Calculated properties

Calculations on HCOOH on hydroxylated bixbyite In₂O₃(111) with 3.4 bridging OH per nm² (molecular adsorption, coverage 0.56 nm⁻²) with ωB97M-V//r2SCAN+rVV10 (remark: not checked against measurements; at best metastable, as a reacted form is lower in r2SCAN+rVV10) yield an adsorbate binding energy E_b (more negative = stronger binding) of -1.24 eV.
Calculations on the etch step H(g) → H (on the site's neighbour Ge), with the surface's Ge-Ge parted (the first reaction of H• near the Ge-Ge back bond of (*Ge)2GeF2; once the site has reacted with 1 F2) on F-terminated Ge(111) (one F per surface Ge atom) (supercell cross-section 1.25 nm²) with r2SCAN+rVV10 (remark: an adsorbed atom starts beneath the surface) yield a vibrational zero-point correction to the product energy with respect to the infinitely separated reactants of 0.18 eV.
With harmonic transition-state theory on optB88-vdW//rev-vdW-DF2, we obtain for MoO₂(CH₃)I* dissociation into MoO₂I* and CH₃* on Mo(111) (remark: the same calculation in rev-vdW-DF2 missed its lab check on barriers; a pose with a barely broken bond is lower) a log10(k_rev/s⁻¹) at 300 °C, per site at unit coverages of 9.7.
With RPBE, we obtain for Al segregated at the Σ7 (321)[-111] symmetric tilt grain boundary in fcc Ir (areal solute density 1/0.83 nm⁻²) (remark: the same calculation in r2SCAN missed its lab check) a segregation energy at the most stable site, relative to a substitutional site in bulk Ir (negative = favorable segregation) of -0.13 eV.
With finite-field PBEsol, we obtain for those unreacted O-H bonds that were held in place (5 per cell) around the step O-SiH2(NHtBu)* + H2O → O-SiH2(OH)* + tBuNH2 (earlier: SiH2(NHtBu)2 binds at O-H and loses NHtBu as tBuNH2) on amorphous InGaZnO₄ with a surface OH density of 6.9 nm⁻² (supercell cross-section 1.2 nm²) (remark: not checked against measurements; one small patch, and a learned potential made the glass; each bond is taken as a local mode) an integrated molar absorption coefficient summed over their IR stretching bands (before the step, field normal to the surface) of 58 km/mol.
Calculations on the calcium–carbon complex (Ca(Al)–C(Al)) in α-Al₂O₃ (charge +1, spin 1/2, about C1 symmetry, nucleus: Al with 6 O at 1.80 to 2.00 Å, 1.8 Å from the atom with the most spin) with DD-PBE0 on HSE06 geometries (remark: a lower, rearranged state exists) yield an e²qQ/h of ²⁷Al of -5.77 MHz and a Voronoi atomic spin population ρ of -0.003 electrons.
With r²SCAN, we obtain for Al-terminated θ-CuAl₂(001)/O-terminated α-quartz SiO₂(0001) coincidence interface with W on the Cu site (solute on an Cu site 2.2 Å from the interface, one per 1.08 nm², 3:5 cell match, 15° rotation, SiO₂ strain 3.5% and -0.4%) (remark: not checked against measurements; an idealized interface, with no sites tried inside the SiO2; the partner has distorted) a ΔE_seg from a substitutional site in bulk CuAl₂ (negative = attractive) of -0.21 eV.
Calculations on HCl attack on a ScCl₂(H₂O)-OSc(OH)₂(H₂O) cluster representing Sc₂O₃ with Sc–O bond rupture in aqueous medium (3 extra explicit H2O, [preassociated etchant] = 1 M, via initial coordination of the entering group to the metal) with r2SCAN-D4/SMD//B3LYP-D4 (remark: this method missed its lab check; the metal has fewer neighbors than in many solids, so may react far more easily than its film; the metal may hold too few waters; ωB97M-V's barriers on metals are below measured ones; forms with a further bridge, which can be much lower, were left out) yield a Gibbs free energy barrier at 25 °C (largest rise from the reactants or any preceding minimum) of 52.1 kJ mol⁻¹ and a log₁₀(k_TST/s⁻¹) per bond (25 °C, [preassociated etchant] = 1 M) of 3.7.
Calculations on an In atom (bonded to 5 O; 3.10 Å from the defect) at interstitial H (charge -1; as H on metal; nearest metals Ga at 1.6 Å, In at 2.3 Å, Ga at 3.0 Å, In at 3.1 Å and Ga at 3.2 Å) in non-crystalline In-Ga oxide of metal composition In:Ga = 1:5 with LAK on r2SCAN geometries (remark: such values missed their lab check, which had only other elements; a learned potential made the glass; usually not the lowest form at this charge) yield a ¹¹⁵In C_Q of -170 MHz.
Calculations on a C atom (in C7H12NZr; bonded to 3 H and N; one of 2 alike) of the adsorbed product of the step O-Zr(C5H5)(NMe2)2* → O-ZrH(C5H5)(NMe2)* + MeN=CH2 (earlier: ZrCp(NMe2)3 binds at O-H and loses NMe2 as HNMe2) on hydroxylated m-ZrO₂(-111) slab with 4.5 bridge-bonded OH per nm² of surface (adsorbate coverage of 0.75 per nm²) with r2SCAN+rVV10 (remark: the product may have lower forms) yield a min. C-H bond distance of 1.09 Å, a d_max(C–H) of 1.10 Å, a length of the C–N bond of 1.46 Å and a height h above the top non-H atom of the adsorbate-free slab of 1.7 Å.
With r2SCAN+rVV10, we obtain for the band of the antisymmetric C-H stretch of CH3 bonded to C (4 modes per cell) at the reacting site after the step O-H* + SiMe3(NEt2) → O-SiMe2(NEt2)* + CH4 on amorphous SiO₂ with a surface OH density of 4.1 nm⁻² (supercell cross-section 1.5 nm²) (remark: one small patch, and a learned potential made the glass; the product may have lower forms) a bond length averaged over the stretching bonds of 1.092 Å and a bond-projected interatomic force constant in Cartesian coordinates of 30.0 eV/Å².
Calculations on solid Li(C12H25Si2)(tmeda) (C12H25Si2 has SMILES C[Si](C)(C)C1=C[C-]([Si](C)(C)C)CCC1) (molecular crystal, space group Pna21, 4 formula units per primitive cell, an ordered model of a disordered crystal) with rev-vdW-DF2 yield a mass per unit volume of 1.013 g/cc, a length of the shortest crystallographic axis of 8.523 Å, a lattice constant along the cell axis of intermediate length of 14.477 Å and a greatest of the three unit-cell edge lengths of 18.534 Å.